First-principles data

We ran harmonic transition-state theory on optB88-vdW//rev-vdW-DF2 on MoOCl4(ads) → MoCl4(ads) + O(ads) on Mo(321) at a Cl precoverage of 7.2 nm⁻² (cell cross-section 1.11 nm^2) (remark: the same calculation in rev-vdW-DF2 missed its lab check on clean surfaces' barriers; the layer rearranges into a higher form than its reference, and a lower one may exist; an adsorbed state may be short-lived; it may split as it lands; further bonds break past the saddle) and found that its log10 of the reverse rate coefficient in s⁻¹ per surface site at 300 °C, for unit coverages of the reacting species is -0.3.
We ran harmonic transition-state theory on r2SCAN+rVV10//rev-vdW-DF2 on the reaction Rh(Cp)* → Rh(cyclo[CCHCHCHCH])* + H* on Rh(111) (remark: the same calculation in rev-vdW-DF2 missed its lab check on barriers; an adsorbate's ring lies on the surface, and has nearly left its metal; the slab's lower magnetic state isn't used) and found that its log10 of the reverse rate coefficient in s⁻¹ per surface site at 300 °C, for unit coverages of the reacting species is 2.1.
We ran harmonic transition-state theory on r2SCAN+rVV10//rev-vdW-DF2 on the reaction Ir(EtCp)(cod)* + O* → Ir(cyclo[CH2CH2CHCHCH2CHCHCH])(EtCp)* + OH* on Ir(100) (cod: 1,5-cyclooctadiene) (remark: the same calculation in rev-vdW-DF2 missed its lab check on barriers; an adsorbate's ring lies on the surface, and has nearly left its metal) and found that its log10 of the reverse rate coefficient in s⁻¹ per surface site at 300 °C, for unit coverages of the reacting species is -24.8.
When the reaction SiC(CH3)(NCH3)2* → Me-amd* + Si* on Ni/Si-terminated NiSi(010) (axes b < a < c) (Me-amd: N,N'-dimethylacetamidinate) is calculated with harmonic transition-state theory on r2SCAN+rVV10//rev-vdW-DF2 (remark: the same calculation in rev-vdW-DF2 missed its lab check on barriers), the log10 of the reverse rate coefficient in s⁻¹ per surface site at 300 °C, for unit coverages of the reacting species is -0.9.
We ran harmonic transition-state theory on RPBE//rev-vdW-DF2 on (chd)Ru* + O* -> (cyclo[CH2CHCHCHCHCH])Ru* + OH* on ruthenium(10-15) (chd: 1,3-cyclohexadiene) (remark: an adsorbate's ring lies on the surface, and has nearly left its metal; the barrier may be far too high, as the path may not begin at the reactant's lowest pose) and found that its log10 of the reverse rate coefficient in s⁻¹ per surface site at 300 °C, for unit coverages of the reacting species is -0.9.